Relaxed structures from a DFT study of As on N's site at the perfect screw dislocation in BN (F-43m)

They can include metastable forms and reference structures, such as a clean host or a free molecule. Learned potentials proposed many of the starting structures, and made any amorphous part.

The defect in the dipole's cell (AsB288N287, charge -1, net moment 1 μB), relaxed in r2SCAN:
576
Lattice="13.5706 -12.5353 1.2763 13.1723 12.5353 -1.2763 0 0 10.2107" pbc="T T T"
N 7.889 5.974 -0.604
B 9.385 6.473 -0.476
N 9.391 8.009 -0.455
N 10.882 3.876 -0.352
N 16.784 6.032 -0.352
B 18.262 6.565 -0.425
N 15.316 3.928 -0.271
B 12.358 4.411 -0.309
B 16.789 4.466 -0.323
N 12.352 5.975 -0.334
B 13.826 6.514 -0.308
N 13.819 8.079 -0.283
B 10.864 8.557 -0.34
B 15.288 8.619 -0.276
N 10.867 10.119 -0.259
N 13.868 1.818 -0.158
B 15.33 2.36 -0.192
N 15.272 10.187 -0.198
B 12.324 10.673 -0.172
B 9.504 0.191 0.008
B 13.902 0.248 -0.025
B 25.163 0.226 -0.003
B 2.751 0.284 0.022
N 8.151 -0.387 0.245
B 7.049 0.387 0.243
N 2.715 1.851 0.166
B 4.162 2.397 0.249
N 11.04 -2.402 0.251
N 4.161 3.948 0.338
N 9.571 -4.481 0.459
B 19.914 -3.957 0.498
N 19.905 -2.438 0.458
B 8.082 -1.858 0.483
N 7.131 1.862 0.506
N 22.007 3.919 0.54
B 5.638 4.47 0.455
As 21.46 -0.35 0.643
B 21.975 2.378 0.58
B 7.132 6.517 0.603
B 6.573 -3.894 0.771
N 6.571 -2.331 0.818
B 21.444 -2.172 0.761
B 8.652 2.325 0.793
N 8.644 3.884 0.765
B 19.002 4.5 0.835
N 10.13 5.953 0.847
N 19.006 6.05 0.807
N 5.086 -4.41 0.871
N 20.438 1.989 0.859
N 17.527 3.959 0.943
B 10.135 4.399 0.867
B 11.609 6.489 0.922
B 16.042 6.542 0.946
N 11.606 8.049 0.948
B 17.533 2.392 1.033
N 13.104 3.9 0.999
B 14.576 4.438 0.995
N 14.568 6.004 0.968
N 16.035 8.109 0.968
B 13.075 8.591 1.004
B 3.556 -1.806 1.084
N 11.659 1.792 1.078
N 16.069 1.847 1.106
B 13.12 2.332 1.079
N 13.064 10.156 1.083
B 14.518 10.703 1.121
N 25.887 -0.294 1.243
B 16.086 0.276 1.239
N 10.285 -0.322 1.341
N 14.645 -0.268 1.288
N 3.504 -0.234 1.253
N 18.867 -0.232 1.255
B 11.712 0.219 1.263
B 0.569 0.254 1.293
B 4.925 0.324 1.332
B 23.087 0.315 1.295
B 14.693 -1.835 1.422
B 20.124 0.539 1.419
N 11.893 -10.73 1.472
B 13.334 -10.191 1.474
B 13.259 -3.939 1.547
N 13.24 -2.378 1.464
N 17.654 -2.349 1.531
B 10.294 -1.88 1.525
B 19.107 -1.808 1.543
N 4.91 1.878 1.524
N 13.31 -8.625 1.557
B 14.772 -8.09 1.56
N 14.762 -6.53 1.586
B 11.798 -6.032 1.636
B 16.232 -5.996 1.607
N 11.792 -4.475 1.605
N 16.219 -4.438 1.581
B 17.69 -3.909 1.618
N 22.857 1.836 1.621
B 10.328 -8.114 1.701
N 10.319 -6.555 1.716
N 8.834 -2.417 1.704
B 6.368 2.408 1.707
N 19.21 -6.521 1.753
B 8.826 -3.947 1.778
N 6.39 3.941 1.781
N 20.702 -4.476 1.872
B 21.241 4.471 1.911
N 7.889 5.981 1.949
B 7.325 -5.987 1.962
N 7.327 -4.434 1.965
B 7.889 4.431 1.953
B 22.215 -3.998 2.064
N 22.221 -2.48 2.117
N 19.736 4.016 2.084
B 9.384 6.483 2.078
B 18.262 6.565 2.132
N 9.388 8.026 2.101
B 4.337 -3.893 2.204
N 9.428 1.773 2.227
B 19.734 2.492 2.17
N 10.882 3.877 2.201
B 12.359 4.412 2.244
B 16.789 4.467 2.233
N 12.352 5.976 2.219
N 16.784 6.032 2.203
B 13.826 6.515 2.245
B 10.859 8.57 2.212
N 4.319 -2.323 2.283
B 23.684 -1.885 2.29
B 5.788 -1.792 2.251
N 18.256 1.894 2.319
B 10.898 2.309 2.281
N 15.317 3.928 2.283
N 13.819 8.08 2.27
B 15.288 8.62 2.277
N 10.856 10.129 2.293
N 13.869 1.818 2.396
B 15.331 2.36 2.364
N 15.271 10.187 2.355
B 12.311 10.675 2.382
N 1.314 -0.263 2.531
N 23.721 -0.318 2.486
N 5.698 -0.204 2.533
B 13.904 0.249 2.532
B 18.213 0.29 2.502
N 12.464 -0.295 2.58
N 16.795 -0.243 2.574
B 9.505 0.191 2.562
B 25.127 0.227 2.574
B 2.749 0.285 2.577
N 14.089 -10.71 2.709
B 15.536 -10.167 2.744
N 15.442 -2.357 2.743
B 12.494 -1.86 2.719
B 16.893 -1.811 2.732
N 2.714 1.852 2.721
B 11.121 -10.179 2.842
N 15.521 -8.604 2.826
N 14.005 -4.454 2.835
B 15.472 -3.917 2.825
N 11.041 -2.401 2.804
N 8.151 -0.386 2.798
B 7.049 0.388 2.796
B 4.162 2.399 2.803
N 11.094 -8.624 2.916
B 12.559 -8.104 2.869
B 16.987 -8.065 2.879
N 12.548 -6.545 2.89
N 16.983 -6.509 2.906
B 14.017 -6.013 2.862
B 11.047 -3.955 2.894
N 4.163 3.952 2.891
B 9.571 -6.025 3.041
B 18.463 -5.982 2.979
N 9.572 -4.479 3.012
N 18.455 -4.424 2.954
N 19.94 -2.336 2.986
B 8.082 -1.858 3.036
B 5.64 4.476 3.007
B 19.946 -3.896 3.05
B 20.425 0.424 3.131
N 7.131 1.863 3.058
B 21.99 2.378 3.115
N 22.015 3.927 3.092
N 8.08 -6.517 3.174
B 7.134 6.534 3.151
B 6.573 -3.893 3.325
B 21.463 -1.835 3.325
B 8.652 2.327 3.345
N 8.644 3.886 3.317
N 5.086 -4.41 3.425
N 6.571 -2.331 3.371
N 20.511 1.956 3.369
B 10.134 4.402 3.419
B 19.003 4.499 3.4
N 10.129 5.959 3.398
N 19.005 6.052 3.37
N 17.527 3.961 3.503
B 14.576 4.438 3.548
N 14.568 6.005 3.521
B 11.608 6.493 3.473
B 16.042 6.543 3.5
N 11.605 8.054 3.5
N 16.035 8.109 3.521
B 3.555 -1.806 3.637
N 21.553 -0.392 3.555
N 11.659 1.791 3.631
B 13.12 2.332 3.632
B 17.534 2.394 3.588
N 13.104 3.9 3.551
B 13.073 8.593 3.556
N 13.061 10.158 3.635
N 16.069 1.85 3.666
B 14.516 10.703 3.673
N 25.868 -0.293 3.804
N 3.503 -0.234 3.806
N 19.037 -0.204 3.778
B 11.712 0.219 3.816
B 0.557 0.254 3.849
B 16.085 0.277 3.807
N 10.285 -0.322 3.894
N 14.645 -0.268 3.851
B 22.851 0.197 3.852
B 4.925 0.324 3.885
N 11.88 -10.73 4.033
B 13.328 -10.192 4.031
N 13.241 -2.378 4.018
B 14.694 -1.834 3.978
N 13.308 -8.625 4.111
B 14.773 -8.089 4.114
N 14.764 -6.527 4.139
N 16.227 -4.43 4.133
B 13.26 -3.939 4.1
N 17.676 -2.328 4.08
B 10.294 -1.88 4.078
B 19.141 -1.747 4.066
N 4.91 1.879 4.076
B 11.798 -6.031 4.19
B 16.237 -5.99 4.16
N 11.792 -4.474 4.159
B 17.706 -3.891 4.169
N 22.8 1.783 4.18
B 10.327 -8.109 4.257
N 10.321 -6.553 4.27
N 19.214 -6.51 4.305
B 8.825 -3.946 4.332
N 8.834 -2.417 4.257
B 6.368 2.41 4.259
N 6.391 3.944 4.332
N 20.707 -4.448 4.418
B 7.323 -5.986 4.52
N 7.327 -4.432 4.52
B 7.888 4.435 4.503
B 21.243 4.453 4.46
N 7.889 5.988 4.498
B 22.206 -3.955 4.602
N 19.754 3.962 4.629
B 9.381 6.492 4.625
N 9.384 8.041 4.648
N 22.221 -2.43 4.67
B 19.767 2.385 4.7
B 18.262 6.566 4.685
B 4.337 -3.893 4.758
N 4.319 -2.322 4.836
B 5.788 -1.791 4.803
N 9.427 1.773 4.779
B 10.898 2.309 4.832
N 10.882 3.876 4.751
N 15.316 3.929 4.836
B 12.358 4.412 4.795
B 16.789 4.467 4.786
N 12.352 5.976 4.77
N 16.783 6.033 4.757
B 13.826 6.515 4.796
N 13.82 8.08 4.821
B 10.859 8.572 4.763
B 15.288 8.619 4.829
B 23.671 -1.881 4.852
N 13.869 1.819 4.95
N 18.285 1.874 4.861
B 15.331 2.361 4.917
N 10.859 10.128 4.851
N 15.271 10.187 4.906
B 12.311 10.674 4.934
N 23.673 -0.324 5.046
B 18.322 0.308 5.013
N 1.31 -0.264 5.082
N 12.463 -0.295 5.134
N 5.699 -0.204 5.085
N 16.853 -0.238 5.112
B 9.504 0.191 5.114
B 13.904 0.249 5.086
B 25.093 0.223 5.12
B 2.747 0.284 5.129
N 14.084 -10.711 5.263
B 15.533 -10.167 5.297
N 15.452 -2.352 5.294
B 12.494 -1.86 5.272
B 16.912 -1.801 5.276
B 7.049 0.388 5.348
N 2.713 1.851 5.272
B 11.089 -10.219 5.392
N 15.52 -8.604 5.379
B 12.551 -8.114 5.421
B 16.987 -8.064 5.431
N 12.544 -6.551 5.443
B 14.017 -6.015 5.415
N 14.008 -4.454 5.387
B 11.046 -3.956 5.447
B 15.478 -3.914 5.376
N 11.041 -2.402 5.358
N 8.15 -0.386 5.351
B 4.162 2.398 5.354
N 4.162 3.952 5.443
N 11.078 -8.645 5.469
N 16.985 -6.507 5.458
B 18.466 -5.978 5.531
N 18.46 -4.42 5.507
B 9.57 -6.029 5.594
N 9.571 -4.481 5.566
B 19.949 -3.891 5.603
N 19.953 -2.341 5.554
B 8.082 -1.858 5.589
N 7.131 1.863 5.609
B 21.992 2.327 5.636
N 22.007 3.902 5.643
B 5.64 4.475 5.559
N 8.079 -6.526 5.728
B 7.135 6.53 5.703
B 6.573 -3.893 5.879
N 6.571 -2.33 5.924
B 21.449 -1.856 5.869
N 20.498 1.873 5.944
B 8.651 2.326 5.896
N 8.644 3.885 5.867
B 19.01 4.483 5.936
N 10.13 5.953 5.944
N 19.008 6.042 5.914
N 5.085 -4.409 5.979
N 17.531 3.953 6.049
B 10.135 4.399 5.967
B 11.609 6.489 6.023
N 11.608 8.049 6.05
N 21.535 -0.404 6.145
B 17.544 2.385 6.132
N 13.103 3.9 6.104
B 14.575 4.439 6.101
N 14.567 6.005 6.074
B 16.042 6.542 6.052
N 16.034 8.109 6.074
B 13.076 8.591 6.106
B 3.556 -1.806 6.188
N 11.658 1.792 6.183
N 16.077 1.847 6.213
B 13.12 2.333 6.184
N 13.066 10.156 6.185
B 14.52 10.702 6.223
B 16.106 0.278 6.345
N 10.284 -0.323 6.446
N 14.656 -0.267 6.396
N 25.858 -0.294 6.351
N 3.504 -0.234 6.357
N 19.018 -0.233 6.367
B 11.711 0.219 6.368
B 22.875 0.186 6.378
B 0.554 0.253 6.397
B 4.926 0.323 6.436
B 20.407 0.381 6.421
B 14.699 -1.833 6.528
N 11.867 -10.739 6.584
B 13.32 -10.197 6.581
N 13.243 -2.378 6.57
N 17.678 -2.336 6.636
B 10.294 -1.881 6.631
B 19.133 -1.778 6.628
N 4.91 1.877 6.628
N 13.303 -8.63 6.663
B 14.77 -8.091 6.665
N 14.763 -6.529 6.691
B 11.796 -6.036 6.742
B 16.237 -5.991 6.712
N 11.792 -4.476 6.711
N 16.228 -4.432 6.686
B 13.26 -3.94 6.652
B 17.706 -3.897 6.722
N 22.806 1.774 6.723
B 10.32 -8.125 6.807
N 10.318 -6.561 6.822
N 8.833 -2.418 6.809
B 6.368 2.407 6.81
N 19.215 -6.512 6.857
B 8.825 -3.948 6.885
N 6.39 3.939 6.884
N 20.71 -4.454 6.973
B 21.25 4.448 7.004
N 7.889 5.975 7.049
B 7.325 -5.992 7.069
N 7.327 -4.435 7.072
B 7.888 4.428 7.054
B 22.208 -3.966 7.155
N 22.225 -2.429 7.24
B 19.753 2.438 7.247
N 19.752 3.974 7.173
B 9.386 6.472 7.171
B 18.263 6.561 7.233
N 9.394 8.006 7.188
B 4.337 -3.893 7.31
N 9.427 1.773 7.332
N 10.881 3.876 7.304
B 12.358 4.412 7.348
B 16.79 4.464 7.335
N 12.352 5.975 7.323
N 16.784 6.03 7.307
B 13.826 6.514 7.349
B 10.867 8.557 7.312
N 4.319 -2.323 7.388
B 23.68 -1.891 7.406
B 5.788 -1.792 7.356
N 18.28 1.875 7.415
B 10.897 2.309 7.384
N 15.317 3.928 7.386
N 13.82 8.079 7.374
B 15.288 8.619 7.381
N 10.871 10.118 7.399
N 13.87 1.818 7.499
B 15.332 2.36 7.466
N 15.272 10.187 7.458
B 12.326 10.671 7.481
N 1.316 -0.264 7.628
N 23.674 -0.324 7.599
N 5.699 -0.205 7.637
B 13.906 0.248 7.634
B 18.272 0.297 7.586
N 12.464 -0.295 7.683
N 16.838 -0.242 7.667
B 9.504 0.191 7.667
B 25.11 0.224 7.666
B 2.751 0.284 7.677
N 14.082 -10.713 7.813
B 15.533 -10.169 7.847
N 15.451 -2.354 7.846
B 12.494 -1.86 7.823
B 16.909 -1.808 7.831
N 2.714 1.85 7.823
B 11.092 -10.223 7.939
N 15.518 -8.606 7.93
N 14.006 -4.455 7.939
B 15.476 -3.916 7.928
N 11.041 -2.403 7.909
N 8.15 -0.387 7.904
B 7.048 0.387 7.9
B 4.162 2.396 7.906
N 11.077 -8.649 8.021
B 12.549 -8.117 7.973
B 16.986 -8.067 7.983
N 12.543 -6.553 7.995
N 16.983 -6.51 8.011
B 14.015 -6.017 7.967
B 11.046 -3.958 7.998
N 4.16 3.947 7.995
B 9.57 -6.032 8.145
B 18.464 -5.984 8.084
N 9.571 -4.482 8.117
N 18.46 -4.426 8.061
N 19.968 -2.351 8.125
B 8.082 -1.859 8.141
B 5.637 4.468 8.111
B 19.953 -3.91 8.162
N 7.131 1.861 8.162
B 22.015 2.347 8.182
N 22.015 3.908 8.194
N 8.081 -6.53 8.277
B 7.131 6.51 8.255
B 6.573 -3.895 8.43
B 20.416 0.407 8.412
B 8.651 2.325 8.449
N 8.643 3.882 8.421
N 5.086 -4.412 8.529
N 6.571 -2.332 8.476
B 21.477 -1.915 8.466
N 20.512 1.918 8.474
B 10.134 4.398 8.523
B 19.006 4.489 8.49
N 10.13 5.951 8.501
N 19.007 6.043 8.466
N 17.529 3.955 8.6
N 14.568 6.004 8.626
B 11.609 6.487 8.578
B 16.042 6.542 8.603
N 11.608 8.046 8.604
N 16.035 8.108 8.626
B 3.556 -1.806 8.741
N 11.658 1.791 8.735
B 13.12 2.332 8.736
B 17.536 2.388 8.686
N 13.103 3.899 8.656
B 14.575 4.438 8.652
B 13.077 8.59 8.66
N 13.068 10.156 8.739
N 16.07 1.847 8.763
B 14.521 10.703 8.777
N 21.566 -0.393 8.923
N 14.646 -0.268 8.945
N 25.889 -0.294 8.889
N 3.504 -0.234 8.909
N 19.062 -0.216 8.911
B 11.711 0.219 8.92
B 22.974 0.211 8.923
B 0.571 0.253 8.941
B 16.089 0.275 8.899
N 10.285 -0.323 8.998
B 4.926 0.323 8.989
N 11.875 -10.74 9.132
B 13.326 -10.197 9.132
N 13.241 -2.379 9.121
B 14.694 -1.835 9.079
N 13.304 -8.63 9.215
B 14.77 -8.092 9.218
N 14.762 -6.531 9.243
N 16.224 -4.434 9.238
B 13.259 -3.94 9.204
N 17.677 -2.336 9.187
B 10.294 -1.881 9.182
B 19.136 -1.789 9.189
N 4.909 1.877 9.181
B 11.796 -6.035 9.294
B 16.234 -5.995 9.264
N 11.791 -4.476 9.263
B 17.701 -3.905 9.274
N 22.835 1.773 9.257
B 10.325 -8.12 9.359
N 10.32 -6.559 9.374
N 19.209 -6.524 9.409
B 8.825 -3.949 9.436
N 8.833 -2.418 9.361
B 6.367 2.407 9.364
N 6.389 3.938 9.438
N 20.703 -4.487 9.524
B 7.325 -5.992 9.619
N 7.327 -4.436 9.623
B 7.888 4.427 9.61
B 21.244 4.452 9.557
B 22.223 -4.033 9.69
N 22.24 -2.538 9.75
N 19.748 3.976 9.722
B 19.739 2.427 9.814
B 4.337 -3.893 9.862
N 4.319 -2.323 9.94
B 5.788 -1.792 9.908
N 9.427 1.772 9.885
B 10.897 2.309 9.938
B 23.716 -1.915 9.953
N 18.27 1.876 9.963
N 23.776 -0.321 10.113
B 18.271 0.299 10.131
N 1.318 -0.264 10.183
N 12.462 -0.295 10.236
N 5.698 -0.205 10.19
N 16.821 -0.241 10.198
N 14.089 -10.712 10.363
B 15.535 -10.169 10.399
N 15.446 -2.356 10.397
B 12.493 -1.86 10.375
B 16.899 -1.809 10.38
B 11.108 -10.214 10.492
N 15.519 -8.607 10.482
B 12.553 -8.113 10.526
B 16.983 -8.071 10.535
N 12.544 -6.551 10.548
B 14.015 -6.016 10.52
N 14.005 -4.456 10.491
B 15.473 -3.918 10.481
N 11.082 -8.643 10.574
N 16.977 -6.519 10.563
B 18.453 -6 10.636
N 18.438 -4.455 10.613
B 11.046 -3.957 10.551
B 9.57 -6.029 10.697
N 8.08 -6.527 10.829
